{"formula": "rhombohedral perovskite LaAlO3", "case": "Rh substituting for La", "xc": "HSE06 hybrid DFT", "zero-phonon line (ZPL) for electron capture at q = 0 [eV]": 2.91, "Franck-Condon shift dFC for capture of an electron by a center of charge 0 [eV]": 1.39, "average phonon energy for electron capture in charge state 0 [meV]": 81, "lower limit on the Huang–Rhys factor for electron capture by a center of charge 0": 17.2, "configuration-coordinate crossing-point barrier for electron capture by the 0 charge state [eV]": 0.42, "photoluminescence peak energy for radiative recombination of a conduction-band electron with the defect in charge state 0 [eV]": 1.52}
{"formula": "Ga3AlP4", "sg": "P-43m", "case": "As substituting for Ga, ordered phase of the alloy", "xc": "HSE06 hybrid DFT", "zero-phonon transition energy for hole capture by the q = 0 defect [eV]": 1.25, "Franck-Condon shift dFC for capture of a hole by a center of charge 0 [eV]": 0.18, "mean phonon energy Eph for capture of a hole by the 0 charge state [meV]": 39, "Huang–Rhys factor S (lower bound, hole capture, q = 0)": 4.5, "classical barrier height Eb for nonradiative h⁺ capture at q = 0 [eV]": 1.64, "luminescence peak if a centre of charge 0 captures a hole radiatively [eV]": 1.08}
{"formula": "YAG (Y3Al5O12)", "sg": "Ia-3d", "case": "Ca on Y's site", "xc": "r²SCAN with HSE06 band edges + a polaron self-interaction correction", "remark": "this method missed its lab check on levels", "zero-phonon line (ZPL) for electron capture at q = 0 [eV]": 4.89, "Franck-Condon shift dFC for capture of an electron by a center of charge 0 [eV]": 1.23, "average phonon energy for electron capture in charge state 0 [meV]": 67, "lower limit on the Huang–Rhys factor for electron capture by a center of charge 0": 18.4, "configuration-coordinate crossing-point barrier for electron capture by the 0 charge state [eV]": 2.71, "emission linewidth at 300 K for electron capture by the 0 charge state [eV]": 0.73}
{"formula": "zinc-blende CdTe", "case": "Pd substituting for Cd", "xc": "r²SCAN+rVV10 with HSE06 band edges", "zero-phonon transition energy for hole capture by the q = -1 defect [eV]": 0.88, "Franck-Condon shift dFC for capture of a hole by a center of charge -1 [eV]": 0.16, "mean phonon energy Eph for capture of a hole by the -1 charge state [meV]": 12, "Huang–Rhys factor S (lower bound, hole capture, q = -1)": 13.4, "classical barrier height Eb for nonradiative h⁺ capture at q = -1 [eV]": 0.78, "luminescence band width at 300 K for capture of a hole by the defect with charge -1 [eV]": 0.22}
{"formula": "α-TeO2", "sg": "P41212", "case": "Ir on Te's site", "xc": "r²SCAN with HSE06 band edges", "zero-phonon line (ZPL) for electron capture at q = 0 [eV]": 2.29, "Franck-Condon shift dFC for capture of an electron by a center of charge 0 [eV]": 0.85, "average phonon energy for electron capture in charge state 0 [meV]": 60, "lower limit on the Huang–Rhys factor for electron capture by a center of charge 0": 14.1, "configuration-coordinate crossing-point barrier for electron capture by the 0 charge state [eV]": 0.61, "emission linewidth at 300 K for electron capture by the 0 charge state [eV]": 0.59}
{"formula": "MgZn3Se4", "sg": "P-43m", "case": "Sn substituting for Mg, ordered phase of the alloy", "xc": "r²SCAN with HSE06 band edges", "zero-phonon transition energy for hole capture by the q = +1 defect [eV]": 1.32, "Franck-Condon shift dFC for capture of a hole by a center of charge +1 [eV]": 0.47, "mean phonon energy Eph for capture of a hole by the +1 charge state [meV]": 21, "Huang–Rhys factor S (lower bound, hole capture, q = +1)": 22.6, "classical barrier height Eb for nonradiative h⁺ capture at q = +1 [eV]": 0.38, "luminescence band width at 300 K for capture of a hole by the defect with charge +1 [eV]": 0.38}
{"formula": "GaAl7N8", "sg": "Cm", "case": "Pd on Al's site, an ordered alloy, on the 2a site with 4 N neighbours at a mean 1.90 Å", "xc": "DD-RSH-CAM", "zero-phonon line (ZPL) for electron capture at q = 0 [eV]": 3.13, "Franck-Condon shift dFC for capture of an electron by a center of charge 0 [eV]": 0.60, "average phonon energy for electron capture in charge state 0 [meV]": 85, "lower limit on the Huang–Rhys factor for electron capture by a center of charge 0": 7.0, "configuration-coordinate crossing-point barrier for electron capture by the 0 charge state [eV]": 2.69, "photoluminescence peak energy for radiative recombination of a conduction-band electron with the defect in charge state 0 [eV]": 2.53}
{"formula": "GaAlSb2", "sg": "P-4m2", "case": "Ta substituting for Ga, ordered phase of the alloy", "xc": "HSE06 hybrid DFT", "zero-phonon line (ZPL) for electron capture at q = +1 [eV]": 0.89, "Franck-Condon shift dFC for capture of an electron by a center of charge +1 [eV]": 0.08, "photoluminescence peak energy for radiative recombination of a conduction-band electron with the defect in charge state +1 [eV]": 0.81, "emission linewidth at 300 K for electron capture by the +1 charge state [eV]": 0.15}
{"formula": "orthorhombic Sb2Se3", "sg": "Pnma", "case": "Sn on Se's site, on the 4c site with 3 Sb neighbours at a mean 2.87 Å", "xc": "r²SCAN+rVV10 with HSE06 band edges", "zero-phonon transition energy for hole capture by the q = +3 defect [eV]": 0.81, "Franck-Condon shift dFC for capture of a hole by a center of charge +3 [eV]": 0.42, "mean phonon energy Eph for capture of a hole by the +3 charge state [meV]": 14, "Huang–Rhys factor S (lower bound, hole capture, q = +3)": 31.1, "classical barrier height Eb for nonradiative h⁺ capture at q = +3 [eV]": 0.09, "luminescence band width at 300 K for capture of a hole by the defect with charge +3 [eV]": 0.35}
{"formula": "InAlP2", "sg": "P-4m2", "case": "Au substituting for In", "xc": "DD-RSH-CAM", "zero-phonon transition energy for hole capture by the q = -2 defect [eV]": 1.30, "Franck-Condon shift dFC for capture of a hole by a center of charge -2 [eV]": 0.17, "mean phonon energy Eph for capture of a hole by the -2 charge state [meV]": 37, "Huang–Rhys factor S (lower bound, hole capture, q = -2)": 4.6, "classical barrier height Eb for nonradiative h⁺ capture at q = -2 [eV]": 1.90, "luminescence peak if a centre of charge -2 captures a hole radiatively [eV]": 1.13}
{"formula": "MgZn7Se8", "sg": "F-43m", "case": "Nb substituting for Mg, ordered phase of the alloy", "xc": "r²SCAN with HSE06 band edges", "zero-phonon line (ZPL) for electron capture at q = +2 [eV]": 1.85, "Franck-Condon shift dFC for capture of an electron by a center of charge +2 [eV]": 0.26, "average phonon energy for electron capture in charge state +2 [meV]": 25, "lower limit on the Huang–Rhys factor for electron capture by a center of charge +2": 10.5, "configuration-coordinate crossing-point barrier for electron capture by the +2 charge state [eV]": 2.38, "emission linewidth at 300 K for electron capture by the +2 charge state [eV]": 0.29}
{"formula": "rhombohedral YOF", "sg": "R-3m", "case": "Cr substituting for Y", "xc": "DD-RSH-CAM", "remark": "this method missed its lab check on levels", "zero-phonon transition energy for hole capture by the q = -1 defect [eV]": 4.64, "Franck-Condon shift dFC for capture of a hole by a center of charge -1 [eV]": 2.21, "mean phonon energy Eph for capture of a hole by the -1 charge state [meV]": 53, "Huang–Rhys factor S (lower bound, hole capture, q = -1)": 41.6, "classical barrier height Eb for nonradiative h⁺ capture at q = -1 [eV]": 0.67, "luminescence peak if a centre of charge -1 captures a hole radiatively [eV]": 2.43}
{"formula": "ceria (CeO2)", "sg": "Fm-3m", "case": "Ag at an interstitial site", "xc": "HSE06 hybrid DFT", "remark": "a lower state may be missing; a charge may not be stable; this method missed its lab check on levels", "zero-phonon line (ZPL) for electron capture at q = +2 [eV]": 2.67, "Franck-Condon shift dFC for capture of an electron by a center of charge +2 [eV]": 0.73, "average phonon energy for electron capture in charge state +2 [meV]": 52, "lower limit on the Huang–Rhys factor for electron capture by a center of charge +2": 13.9, "configuration-coordinate crossing-point barrier for electron capture by the +2 charge state [eV]": 1.30, "photoluminescence peak energy for radiative recombination of a conduction-band electron with the defect in charge state +2 [eV]": 1.95}
{"formula": "MgZnO2", "sg": "Pmc21", "case": "Sn on Zn's site, an ordered alloy", "xc": "DD-RSH-CAM", "remark": "a charge may not be stable", "zero-phonon transition energy for hole capture by the q = +1 defect [eV]": 4.31, "Franck-Condon shift dFC for capture of a hole by a center of charge +1 [eV]": 0.98, "mean phonon energy Eph for capture of a hole by the +1 charge state [meV]": 75, "Huang–Rhys factor S (lower bound, hole capture, q = +1)": 13.1, "classical barrier height Eb for nonradiative h⁺ capture at q = +1 [eV]": 2.83, "luminescence peak if a centre of charge +1 captures a hole radiatively [eV]": 3.33}